DFT results

## CsRbPbSe₂ (space group #12)
r²SCAN+rVV10 results
quadrupole coupling size (Rb): 13.1 MHz
highest NQR line (Rb): 6.54 MHz
field gradient Vzz (Pb): -29.4 ×10²¹ V/m²
field gradient's asymmetry (Pb): 0.12

## RbHgI (space group P4/nmm)
r²SCAN+rVV10 results
quadrupole coupling size (I): 16.9 MHz
highest NQR line (I): 5.06 MHz

## SrZn₄Si₃ (space group #123)
r2SCAN meta-GGA results
quadrupole coupling size (Zn): 4.75 MHz
highest NQR line (Zn): 1.32 MHz

## InV₄Te₈ (space group #216)
r²SCAN+rVV10 results
quadrupole coupling size (V): 4.77 MHz
highest NQR line (V): 1.02 MHz

## LaNi₅As₂ (space group #71)
r2SCAN meta-GGA results
quadrupole coupling size (As): 43.0 MHz
highest NQR line (As): 23.6 MHz

## InNbF₆ (space group #148)
r2SCAN meta-GGA results
quadrupole coupling size (Nb): 12.1 MHz
highest NQR line (Nb): 2.02 MHz
field gradient Vzz (F): 3.84 ×10²¹ V/m²
field gradient's asymmetry (F): 0.12

## BaSrZnS₃ (space group #62)
r²SCAN+rVV10 results
quadrupole coupling size (Sr): 27.4 MHz
highest NQR line (Sr): 4.37 MHz
field gradient Vzz (Zn): -3.55 ×10²¹ V/m²
field gradient's asymmetry (Zn): 0.01
quadrupole coupling size (Zn): 10.5 MHz
highest NQR line (Zn): 3.14 MHz

## Sr5Mg2In (space group Pbam)
r2SCAN meta-GGA results
quadrupole coupling size (In): 132 MHz
highest NQR line (In): 21.9 MHz

## TiTa₂Nb₆ (space group #12)
r2SCAN meta-GGA results
quadrupole coupling size (Ta): 133 MHz
highest NQR line (Ta): 28.0 MHz

## Ti₈TaNb₂ (space group #12)
r2SCAN meta-GGA results
quadrupole coupling size (Nb): 42.6 MHz
highest NQR line (Nb): 6.92 MHz

## SrGaAtO₆ (space group #163)
r2SCAN meta-GGA results
quadrupole coupling size (Ga): 5.08 MHz
highest NQR line (Ga): 2.54 MHz
field gradient Vzz (At): 4.48 ×10²¹ V/m²
field gradient's asymmetry (At): 0.00
field gradient Vzz (O): 13.6 ×10²¹ V/m²
field gradient's asymmetry (O): 0.43

## ZnTiTeO₆ (space group #163)
r2SCAN meta-GGA results
quadrupole coupling size (Ti): 17.4 MHz
highest NQR line (Ti): 3.73 MHz
field gradient Vzz (Te): 2.36 ×10²¹ V/m²
field gradient's asymmetry (Te): 0.00
field gradient Vzz (O): 9.71 ×10²¹ V/m²
field gradient's asymmetry (O): 0.65

## KTlRuBr6 (space group P-31c)
r²SCAN+rVV10 results
quadrupole coupling size (Br): 227 MHz
highest NQR line (Br): 119 MHz

## Li₃LaBi₂S₆ (space group #12)
r2SCAN meta-GGA results
quadrupole coupling size (Bi): 21.7 MHz
highest NQR line (Bi): 3.56 MHz

## KPu2Cl6 (space group P-31m)
r²SCAN+U results
quadrupole coupling size (Cl): 7.05 MHz
highest NQR line (Cl): 3.55 MHz

## Re2O5(SO4)2 (space group Pba2)
r²SCAN+rVV10 results
quadrupole coupling size (S): 11.2 MHz
highest NQR line (S): 6.03 MHz

## La₂NiZn₇ (space group #115)
r2SCAN meta-GGA results
quadrupole coupling size (Ni): 14.7 MHz
highest NQR line (Ni): 7.33 MHz

## Ca2Ni4CuGe3 (space group P-4m2)
r2SCAN meta-GGA results
quadrupole coupling size (Cu): 7.94 MHz
highest NQR line (Cu): 3.97 MHz

## Ca2AlRhO6 (space group C2/m)
r2SCAN meta-GGA results
quadrupole coupling size (Al): 0.741 MHz
highest NQR line (Al): 0.200 MHz
field gradient Vzz (Rh): -0.72 ×10²¹ V/m²
field gradient's asymmetry (Rh): 0.61

## Rb₂AuVSe₄ (space group #70)
r²SCAN+rVV10 results
quadrupole coupling size (V): 1.13 MHz
highest NQR line (V): 0.226 MHz
field gradient Vzz (Se): 15.3 ×10²¹ V/m²
field gradient's asymmetry (Se): 0.81

## CaPdAs₂ (space group #63)
r2SCAN meta-GGA results
quadrupole coupling size (As): 120 MHz
highest NQR line (As): 61.5 MHz

## Mg₄Ni (space group #87)
r2SCAN meta-GGA results
quadrupole coupling size (Ni): 6.22 MHz
highest NQR line (Ni): 3.11 MHz

## Mn₂NiGaC (space group #123)
r2SCAN meta-GGA results
quadrupole coupling size (Ni): 11.8 MHz
highest NQR line (Ni): 5.90 MHz
field gradient Vzz (Ga): 4.23 ×10²¹ V/m²
field gradient's asymmetry (Ga): 0.66
quadrupole coupling size (Ga): 17.5 MHz
highest NQR line (Ga): 9.38 MHz

## ordered Rb₀.₂₅Na₀.₅Li₀.₂₅I (space group #63)
r²SCAN+rVV10 results
quadrupole coupling size (Na): 0.483 MHz
highest NQR line (Na): 0.244 MHz
field gradient Vzz (Li): -0.016 ×10²¹ V/m²
field gradient's asymmetry (Li): 0.21
quadrupole coupling size (Li): 0.016 MHz
highest NQR line (Li): 0.008 MHz

## La₂Ir₂In (space group #127)
r2SCAN meta-GGA results
quadrupole coupling size (In): 86.5 MHz
highest NQR line (In): 14.4 MHz

## suzukiite (BaVSi₂O₇)
r²SCAN+U results
quadrupole coupling size (V): 10.1 MHz
highest NQR line (V): 2.16 MHz
field gradient Vzz (Si): 2.48 ×10²¹ V/m²
field gradient's asymmetry (Si): 0.72

## Sr₂Pt₃InSi₄ (space group #115)
r2SCAN meta-GGA results
quadrupole coupling size (In): 163 MHz
highest NQR line (In): 27.2 MHz

## Cs8HI4Br3 (space group R-3m)
r²SCAN+rVV10 results
quadrupole coupling size (Br): 8.36 MHz
highest NQR line (Br): 4.48 MHz

## NbNiSb (space group #62)
r2SCAN meta-GGA results
quadrupole coupling size (Ni): 5.70 MHz
highest NQR line (Ni): 2.98 MHz
field gradient Vzz (Sb): 6.76 ×10²¹ V/m²
field gradient's asymmetry (Sb): 0.01
quadrupole coupling size (Sb): 88.7 MHz
highest NQR line (Sb): 26.6 MHz

## ordered Ba₀.₅Sr₀.₅Y₂O₄ (space group #26)
r2SCAN meta-GGA results
quadrupole coupling size (Sr): 19.7 MHz
highest NQR line (Sr): 3.19 MHz

## CaIrCuSi₂ (space group #119)
r2SCAN meta-GGA results
quadrupole coupling size (Cu): 12.8 MHz
highest NQR line (Cu): 6.40 MHz
field gradient Vzz (Si): -2.09 ×10²¹ V/m²
field gradient's asymmetry (Si): 0.02

## C₁₄H₁₂CuN₆NiO₂ (space group #15)
r²SCAN+rVV10 results
quadrupole coupling size (Ni): 19.1 MHz
highest NQR line (Ni): 9.57 MHz
field gradient Vzz (O): -13.2 ×10²¹ V/m²
field gradient's asymmetry (O): 0.86
quadrupole coupling size (O): 8.16 MHz
highest NQR line (O): 2.21 MHz